MgGdPd4In2 (#166) was studied in LDA (VWN), where its computed band gap equals 0.00 eV.
Within PBEsol, NiW (#221) is found to have a density of 15.44 g/cm³, a mean distance to the nearest neighbour of 2.568 Å, a lattice constant a of 2.966 Å and a mean distance from the W site to its 8 nearest neighbours of 2.568 Å.
SrPtAl2 (P21/m) (on the lattice of SrFeAl2) was studied in PET-OMat-S (machine-learned potential), where its bulk modulus equals 80 GPa.
BaCaMo2O8 (#82) was studied in PBEsol (remark: doubtful), where its hole mass (harmonic mean over directions) equals 2.442 m_e.
Within SCAN, ScB3N4 (#38) (Imm2-type ordering) (remark: doubtful: a label or description may not fit the structure that was computed) is found to have an energy relative to the P-43m order of -235.6 meV/atom.
Ca4BiSe2Cl (#139) was studied in TPSS (remark: doubtful), where its mean electron mass equals 0.41 m_e.
CuAg2NbS3Te (Cm) (Cm order with 50% unlike pairs) was studied in PET-MAD-S 1.6 (machine-learned potential), where its energy relative to the Cm order with 67% unlike pairs equals 14.11 meV/atom.
Within SevenNet-l3i5 (machine-learned potential), InAlS2 (#15) (remark: doubtful: it relaxed to a cell whose proportions differ from the given one's by over 8%) is found to have a volume of 26.0 Å³/atom.